DFT results

vdW-DF-C09 predicts that In3PAs2(100) [Imm2] (film 8.5 angstroms in thickness) has an ionization potential of 5.03 eV.
r2SCAN predicts that a thin (11-20)-oriented layer of Cs3K2AuAs2 (thickness t ≈ 9 Å (ordered-cell indices)) has an ionization potential of 2.23 eV.